{"compound": "reaction Al(iPr-amd)(CH3)* → Al(CH3)* + iPr-amd* on Al/Cu-terminated η2-CuAl(001) (axes b < c < a)", "system": "iPr-amd: N,N'-diisopropylacetamidinate", "method": "r2SCAN+rVV10//rev-vdW-DF2", "remark": "this method puts whole depositions too far uphill", "surface reaction energy ΔE, each adsorbate in its own cell [eV]": 0.54}